DFT results

| crystal | symmetry | case | functional | remark | product ρλ of resistivity and mean free path (constant mean free path, along a) [×10⁻¹⁶ Ω m²] | product ρλ of resistivity and mean free path (constant mean free path, along b) [×10⁻¹⁶ Ω m²] | product ρλ of resistivity and mean free path (constant mean free path, along c) [×10⁻¹⁶ Ω m²] | product ρλ of resistivity and mean free path (constant mean free path, from the conductivity's mean over directions) [×10⁻¹⁶ Ω m²] |
|---|---|---|---|---|---|---|---|---|
| TaOsTe4 | Pmn21 | r2SCAN-optimized geometry with lattice parameters a < b < c | DFT-HSE06 | without dispersion, so weakly bound layers or chains may lie too far apart | 26.7 | 161 | 367 | 64.6 |